{"formula": "ordered PbSi0.25Ge0.75", "sg": "Pmm2", "xc": "HSE06", "remark": "doubtful: it includes the strain energy of another functional's geometry", "formation energy from the elements [eV atom⁻¹]": 0.27}